First-principles data

NiO [No. 131], -2% uniaxial strain along [100] by r2SCAN -> E(ε) − E(0) 3.389 meV per atom, stress along the uniaxial loading direction (positive for tension) -5.568 GPa
Pt4S3Se3Te2 [No. 6], +4.5% uniaxial strain along [100], other dimensions held by PBE+D3(BJ) -> E(ε) − E(0) 5.921 meV per atom, stress along the uniaxial loading direction (positive for tension) 1.951 GPa
MgZn3O4 [P3m1], +1.6% uniaxial strain along [1-100] by rigid-ion Morse (force field) -> E(ε) − E(0) 0.916 meV per atom, stress along the uniaxial loading direction (positive for tension) 1.579 GPa
Ruddlesden–Popper Zr2Ba3O7, +4.5% shear strain between [110] and [001] by rigid-ion Morse (force field) -> E(ε) − E(0) 4.035 meV per atom, τ 1.811 GPa